DFT results

## hexagonal yttrium(III) oxide (P-3m1), (10-11) surface plane, slab thickness = 16.6 Å
r2SCAN+D3(BJ) results
electron affinity: 1.0 eV
lab value: Y2O3 (Ia-3): electron affinity 1.84 eV

## Bi3Sb3S2Te7 (P1), 2D form, 2 monolayers
r2SCAN+D3(BJ) results
remark: doubtful
electron affinity: 4.2 eV

## sodium peroxide (Immm), (010) surface plane, slab thickness = 12.1 Å
vdW-DF-C09 results
electron affinity: 2.3 eV

## MgSn3O4, neutral Mg monovacancy in a sheet, calculated in a cell of 32 atoms
HISS results
remark: doubtful
electron affinity: 4.3 eV

## Cd3SeTe2 (Cc), (010) surface, 6.7 Å film
r2SCAN results
electron affinity: 3.7 eV

## ZrTeS4 (C2/m), 2D form, 3 monolayers
MS-B86bl results
electron affinity: 4.6 eV

## Cs3K2AgSb2 (R-3m), (11-20) surface plane, slab thickness = 9.3 Å
optPBE-vdW results
electron affinity: 2.8 eV

## SiBiTe3 (R-3), 2D form, 3 monolayers
MS1 results
electron affinity: 3.9 eV